With HISS, we obtain for the (001) surface of Pb2O3 (Pnma) (8.8 Å film) a calculated direct band gap of 2.255 eV.